r²SCAN+D3(BJ) predicts that Sn5C3 (P-43m) has a density of states within about 0.2 eV of the Fermi energy of 0.169 states/eV per atom.
HSE06 gives In4B3P7 (Cm) (remark: doubtful: the step to a band edge, which was taken from another method's bands, may not hold here) a calculated minimum direct energy gap of 0.860 eV.